Calculated properties

At the rev-vdW-DF2 level, the reaction Ni(PF3)4(g) + 1/2 [Al(N(CH3)2)3]2(g) → NiAl(s) + 4 PF3(g) + 3 CH3NCH2(g) + 3/2 H2(g) (remark: this method missed its lab check, putting depositions too far uphill) shows a reaction free energy with each gas at 1 bar (200 °C) of -0.23 eV. According to r²SCAN+rVV10, the reaction Zr* + F* + H(Me2amd)(g) → Zr(Me2amd)* + HF(g) (Me2amd = N,N'-dimethylacetamidinate) at a top Zr atom (originally bonded to 6 F; already out on the surface, 6.4 Å from its lattice site) on fluorinated monoclinic ZrO2(-111), with 18.0 F per nm² (in a rebuilt form of the surface, 1.33 nm² cell) (remark: not checked against measurements; includes a rearrangement of the surface; the surface has many rebuilt forms, and lower ones may exist; the surface is metastable, as it has a lower form) has a reaction energy of the ligand's uptake of -0.20 eV. According to r2SCAN meta-GGA, RhAl [Pm-3m] (in shear on (110) along [1-11], other stresses relaxed) has a shortest Rh-Rh distance (among the unstrained crystal's neighbours, at the highest stress) of 2.77 Å, a longest Rh-Rh distance (among the unstrained crystal's neighbours, at the highest stress) of 3.48 Å, a shortest Al-Al distance (among the unstrained crystal's neighbours, at the highest stress) of 2.77 Å, a longest Al-Al distance (among the unstrained crystal's neighbours, at the highest stress) of 3.48 Å, a shortest Rh-Al distance (among the unstrained crystal's neighbours, at the highest stress) of 2.54 Å and a longest Rh-Al distance (among the unstrained crystal's neighbours, at the highest stress) of 2.84 Å. At the RPBE level, a regular Al-O bond near the interface of amorphous Al2O3 on monolayer MoS2 (2.1 Å into the amorphous Al2O3 from interface 1, total charge 0, reaction: Al-O + H2 → Al-H + H-O) (remark: one path at one site in one model; may include a change elsewhere in the stack; the end differs between HSE06 and r2SCAN; not checked against measurements) shows a reverse barrier of 0.53 eV and a reaction energy (final less initial state) of 1.09 eV. According to r²SCAN ΔSCF, an antimony-vacancy complex (Sb_Ge–V_Ge) in diamond-cubic germanium (at the measured lattice, charge -3, atom: Sb with 6 Ge at 2.66 to 3.28 Å, part of the defect) (remark: such values missed their lab check, which had only other elements; one k-point can split like atoms by about 0.3 eV) has a core-level Sb 3d binding-energy shift (relative to Sb on Ge's site at charge +1) of -1.40 eV, an initial-state part of the Sb 3d shift (relative to Sb on Ge's site at charge +1) of -1.39 eV and a final-state (screening) part of the Sb 3d shift (relative to Sb on Ge's site at charge +1) of -0.01 eV. At the RPBE//r²SCAN+rVV10 level, the ligand transfer O* + CF4 → O-CF3* + F*, which hands F to a top Hf atom (originally bonded to 5 O) on amorphous HfO2 with an unpassivated surface (1.19 nm² cell) (remark: not checked against measurements; a lower path may exist; one patch of a glass that a learned potential made) shows an activation barrier (from the adsorbed state) of 1.63 eV, a transition-state energy (relative to the separated reactants) of 1.90 eV, a reverse barrier of 2.92 eV and an overall barrier (largest rise from any state to a later one) of 1.90 eV. According to r2SCAN meta-GGA, InAlP2 (space group P-4m2) in which Cd replaces 3.12% of the Al atoms (3.4×10²⁰ cm⁻³) (ordered alloy, periodic array of neutral dopants, at the undoped r2SCAN lattice, no spin-orbit coupling) (remark: not checked against measurements) has an energy of the conduction valley at 0.21 of the way from Γ to Z relative to the band edge (undoped host) of 0.133 eV, a change on doping in the energy of the conduction valley at 0.21 of the way from Γ to Z relative to the band edge of -0.009 eV, an energy of the conduction valley at R relative to the band edge (undoped host) of 0.264 eV and a change on doping in the energy of the conduction valley at R relative to the band edge of -0.014 eV. According to r²SCAN on HSE06 geometries, the aluminum–hydrogen complex (Al_Ti–H_i) in rutile (titanium dioxide) (charge -1, spin 1/2, about C1 symmetry, nucleus: H with 1 O at 0.98 Å, part of the defect, 5.56 Å from the atom with the most spin) has an isotropic ¹H hyperfine coupling a of 0.01 MHz, an axial ¹H hyperfine coupling b (A∥ = a + 2b) of 0.31 MHz and a net spin on the atom (in its Voronoi cell) of 0.000 electrons. At the r2SCAN meta-GGA level, an In atom (bonded to 6 O; to 5 O without the defect; 3.25 Å from the defect) at interstitial H (charge -1; as a hydroxyl; nearest metals Zn at 2.4 Å, In at 2.6 Å, In at 2.9 Å, In at 3.0 Å and In at 3.0 Å) in amorphous In-Zn oxide (In:Zn = 5:1) (remark: not checked against measurements; a learned potential made the glass; the structure isn't a minimum in HSE06; it may ionize in a larger cell; metals trap two of the electrons, and in HSE06 such forms are almost never as stable as charge +1; includes a lasting rearrangement of the glass; without the cell's charged background, about 0.2 eV higher per unit of positive charge; with the core hole its sign may differ) shows an initial-state In 1s binding-energy shift (relative to its element's mean in the defect-free film) of -0.12 eV and an initial-state In 1s binding-energy shift (relative to the same atom without the defect) of -0.09 eV. According to harmonic transition-state theory on r²SCAN+rVV10//rev-vdW-DF2, the reaction Rh(MeCp)(chd)* → Rh(chd)* + (MeCp)* on Rh(211) precovered with 7.3 CO per nm² (1.78 nm² cell, chd: 1,3-cyclohexadiene) (remark: the same calculation in rev-vdW-DF2 missed its lab check on clean surfaces' barriers; the slab's lower magnetic state isn't used; may be too fast, as any rise to the separated fragments isn't counted) has a log10 of the forward rate constant in s⁻¹ (200 °C) of 7.3, a log10 of the forward rate constant in s⁻¹ (300 °C) of 8.2, a log10 of the forward rate constant in s⁻¹ (400 °C) of 8.8 and a log10 of the reaction probability per collision from the gas (300 °C, if the layer doesn't block it) of 0.0. At the DFT (PBEsol) level, beryllium and titanium co-doped AlN, rocksalt phase, at 4.17% and 4.17% of the cation sites, respectively (stress-free, one quasi-random Al44Be2Ti2N48 cell) (remark: the same calculation in HSE06 missed its lab check) shows a calculated band gap (counting any defect levels) of 1.72 eV. At the HSE06 hybrid DFT level, Hf on Al's site in theta-Al2O3 [C2/m] (on the Al site with 6 O neighbours at a mean 1.93 Å, net spin 0 μB at charge +1 and 1 μB at charge 0) (remark: from an extrapolated curve; such values missed their lab check) shows a relaxation energy (charge 0, from the geometry of charge +1) of 1.35 eV and a Huang Rhys factor (charge 0, from the geometry of charge +1) of 32.